Q: What does RPBE//r2SCAN+rVV10 give for the etch step *TiF + *F → TiF2(g) (the Ti is an adatom, and takes F from the terrace) on Ti(0001) with a terrace F density of 3.4 per nm² (1.19 nm² cell) (remark: not checked against measurements; its electronic state is in doubt; r2SCAN+rVV10's magnetism here may be an artefact; the open-shell product is less sure)?
A: The reaction energy (to the separated products) is 3.21 eV, the desorption energy of the gaseous product is 3.02 eV and the desorption energy of the gaseous product (from its lowest adsorbed form found) is 3.26 eV.

Q: What does rev-vdW-DF2 give for the reaction SiH2Br* → SiHBr* + H* on Sc/Si-terminated ScSi(010) (axes c < a < b) (remark: not checked against measurements; a bond is so stretched that an adsorbate may be little more than its pieces)?
A: The reaction energy (each species adsorbed separately) is 0.71 eV.

Q: What does rev-vdW-DF2//r2SCAN+rVV10 give for the etch step *Ga + *NH + HF(g) + NH3(g) → *Ga-F + *NH-H + NH3(g) (HF splitting its H-F bond over Ga and NH, with NH3 as the proton's relay) on GaN(10-10) with each topmost Ga capped by one NH2 and each topmost N by one H (0.99 nm² cell) (remark: not checked against measurements; other bonds change too)?
A: The reaction energy (from the separated reactants to the separated products) is 0.03 eV, the reaction energy (from the separated reactants to the adsorbed products, before desorption) is -0.71 eV and the desorption energy of the gaseous product is 0.74 eV.

Task: estimate the ωB97M-V//r2SCAN+rVV10 result for the etch step *TiCl + *O + HF(g) + H2O(g) → *TiCl-F + *O-H + H2O(g) (HF splitting its H-F bond over TiCl and O, with H2O as the proton's relay) on chlorine-terminated rutile TiO2 (110) facet with 2.6 bridging and 2.6 singly coordinated Cl per nm² (1.15 nm² cell) (remark: not checked against measurements; includes the strain of a crowded layer; other bonds change too; sensitive to the slab's thickness).
Answer: reaction energy (from the separated reactants to the separated products) -1.27 eV

Q: What does r2SCAN+rVV10 give for the reaction Si-C + CH3OH → Si-OCH3 + H-C of one molecule with one Si-C bond in hydrogenated amorphous silicon carbide (SiC:H) with 42% H (modelled as Si40C44H60) (at one 1.89 Å bond picked for a low product, with the attacked Si bonded to 4 C, and the leaving C to 1 H and 3 Si at angles of 84°, 113° and 116° to the bond) (remark: this method missed its lab check on reaction energies; the glass is a bond-switching model)?
A: The reaction energy (from the free gas and the empty glass, negative if favourable) is -1.73 eV.

Q: What does r2SCAN+rVV10//rev-vdW-DF2 give for loss of one H atom from adsorbed CH3CH2CH2 to the surface, forming CH3CHCH2* and H*, on Al-terminated Ni2Al3(10-11) (remark: not checked against measurements)?
A: The reaction energy (each species adsorbed separately) is -0.17 eV.

Task: estimate the HSE06-D3(BJ)//r2SCAN+rVV10 result for the reaction PH3(g) → PH2* + H* (dissociative adsorption; PH2 goes to the Al rest atom and H to the Al adatom) at an adatom and the nearest rest atom (bare Al and bare Al) on clean AlN(0001)-(2×2) surface with Al adatoms (1.00 nm² cell) (remark: not checked against measurements; one fragment hasn't reached its own site; other bonds change too).
Answer: reaction energy (from the separated reactants to the product) -2.31 eV

Task: estimate the r2SCAN+rVV10//rev-vdW-DF2 result for cyclo[CH(CH3)CH2CH2CH2CH2]* + * → cyclo[C(CH3)CH2CH2CH2CH2]* + H* on HfN(100) (Hf/N-terminated) (remark: not checked against measurements).
Answer: reaction energy (each species adsorbed separately) -0.52 eV

Q: What does optB88-vdW//rev-vdW-DF2 give for the reaction Al(C2H5)(dmap)* → Al(C2H5)* + dmap* on Al/Cu-terminated θ-CuAl2(101) (dmap: 1-dimethylamino-2-propoxide) (remark: this method puts whole depositions too far uphill)?
A: The reaction energy (each species adsorbed separately) is 0.51 eV.

Task: estimate the r2SCAN+rVV10//rev-vdW-DF2 result for cleavage of CO2* into CO* and O* on Rh(211) with 9.4 CO per nm² preadsorbed (1.07 nm² cell) (remark: not checked against measurements; the slab's lower magnetic state isn't used).
Answer: reaction energy (each species adsorbed separately) 0.16 eV

Q: What does rev-vdW-DF2 give for the reaction Co(CO)2* → Co(CO)* + CO* on Al/Co-terminated CoAl(110) precovered with 6.6 CO per nm² (0.91 nm² cell) (remark: this method puts whole depositions too far uphill; the program warned about an electronic state; the layer rearranges into a higher form than its reference, and a lower one may exist)?
A: The reaction energy (each species adsorbed separately) is 0.21 eV.

Task: estimate the HSE06-D3(BJ)//r2SCAN+rVV10 result for the etch step (*Si)2SiBr2 → the surface without it + SiBr2(g) (SiBr2 leaving; once the site has reacted with 1 HBr) on H-terminated Si(111) (one H per surface Si atom) (1.15 nm² cell) (remark: r2SCAN+rVV10 missed its lab check on desorption).
Answer: reaction energy (to the separated products) 3.39 eV and desorption energy of the gaseous product 0.80 eV

Q: What does optB88-vdW//rev-vdW-DF2 give for H loss from SiH3OCH3* to give SiH2OCH3* and H* on the Si-terminated (210) facet of HfSi (axis convention b < c < a) (remark: not checked against measurements)?
A: The reaction energy (each species adsorbed separately) is -0.02 eV.

Task: estimate the ωB97M-V//r2SCAN+rVV10 result for the ligand transfer F* + AlCl(CH3)2 → CH3* + AlFCl(CH3), which hands CH3 to a top Hf atom (originally bonded to 6 F; already with 2 CH3 in place of as many F) on (100)-oriented HfF4 surface (1.52 nm² cell) (remark: not checked against measurements; other bonds change too; the product has a lower form).
Answer: reaction energy (from the separated reactants to the separated products) 1.67 eV and desorption energy of the gaseous product 2.37 eV

Q: What does r2SCAN+rVV10//rev-vdW-DF2 give for CH3CH2OH(a) → CH3CHOH(a) + H(a) on Ru(0001) precovered with 1.3 hexafluoroacetylacetonato ligands/nm² (1.59 nm² cell, hfac: hexafluoroacetylacetonate) (remark: not checked against measurements)?
A: The reaction energy (each species adsorbed separately) is -0.02 eV.

Task: estimate the rev-vdW-DF2//r2SCAN+rVV10 result for the reaction BH2* + H* → BH* + H2(g) (elimination from an adsorbed fragment; the group's H leaves with the other site's H, and its B atom bonds to that site) at two bonded surface atoms (Ge-BH2 and Ge-H) on otherwise H-saturated Ge(110) (1.36 nm² cell) (remark: not checked against measurements; other bonds change too).
Answer: reaction energy (to the separated products) 1.28 eV

Q: What does RPBE//rev-vdW-DF2 give for the reaction SiHI3* → SiHI2* + I* on Mo/Si-terminated tetragonal MoSi2(110) (remark: not checked against measurements)?
A: The reaction energy (each species adsorbed separately) is -0.62 eV.

Task: estimate the RPBE//rev-vdW-DF2 result for the reaction Pt(CH3)2(cod)* → Pt(CH3)(cod)* + CH3* on Pt(111) (cod: 1,5-cyclooctadiene) (remark: this method puts whole depositions too far uphill).
Answer: reaction energy (each species adsorbed separately) -0.80 eV

Task: estimate the RPBE//rev-vdW-DF2 result for the AlF–I bond-breaking step AlFI* → AlF* + I* on Al-terminated D023-ZrAl3(110) (remark: this method puts whole depositions too far uphill).
Answer: reaction energy (each species adsorbed separately) 0.01 eV

Q: What does rev-vdW-DF2 give for the reaction HCOOH* → HCOO* + H* on Ir(111) precovered with 7.8 CO per nm² (1.03 nm² cell) (remark: not checked against measurements)?
A: The reaction energy (each species adsorbed separately) is -0.52 eV.

Task: estimate the rev-vdW-DF2 result for the conversion of Al(CH3)* + H* to Al* + CH4* over NiAl(100) with Al termination (remark: this method puts whole depositions too far uphill).
Answer: reaction energy (each species adsorbed separately) 0.44 eV

Q: What does r2SCAN+rVV10 give for the reaction Si-C + CH3OH → Si-OCH3 + H-C of one molecule with one Si-C bond in organosilicate glass (SiCOH) with CH2 as a quarter of its bridges (modelled as Si32C16O48H32) (at one 1.86 Å bond picked for a low transition state, with the attacked Si bonded to 3 O and 1 C, and the leaving C to 2 H and 2 Si at angles of 110°, 110° and 112° to the bond) (remark: this method missed its lab check on reaction energies; the glass is a bond-switching model)?
A: The reaction energy (from the free gas and the empty glass, negative if favourable) is -0.92 eV.

Q: What does RPBE//rev-vdW-DF2 give for CH2CHC* dissociating to CHCHC* + H* on Al/Cu-terminated η2-CuAl(001) (b < c < a) (remark: not checked against measurements)?
A: The reaction energy (each species adsorbed separately) is 0.57 eV.

Q: What does RPBE//rev-vdW-DF2 give for the reaction Ti(N(CH3)2)3(Cp)* → Ti(CH3NCH2)(N(CH3)2)2(Cp)* + H* on N/Ti-terminated TiN(100) (remark: this method puts whole depositions too far uphill)?
A: The reaction energy (each species adsorbed separately) is 0.05 eV.